Simulation summary

Task: estimate the rev-vdW-DF2 result for Al(C2H5)(acac) adsorbed on Al/Cu-terminated θ-CuAl2(101) (acac: acetylacetonate).
Answer: longest intra-adsorbate Al-O bond length 1.87 angstrom and longest intra-adsorbate C-O bond length 1.48 angstrom